DFT results

Formula  Symmetry  Method  E$_{form}$ [eV per atom]
Al$_{4}$C$_{2}$SeS  I$\bar{4}$  r2SCAN  -0.64
NiPd4Cu  P-3m1  r2SCAN  -0.05
Ta$_{3}$Pd  P4/nmm  r2SCAN  -0.19
NaLiZnGeO$_{4}$  I$\bar{4}$  r²SCAN+rVV10  -1.94
CaPbV2O8  C2/m  r²SCAN+U  -2.28
Th$_{7}$Co$_{4}$Ge$_{2}$Si$_{7}$  Pm  r2SCAN  -0.72
BaGaC3  P6/mmm  r²SCAN+rVV10  -0.31
CsBa2Ta2O6(BO3)  P-421m  r2SCAN  -3.02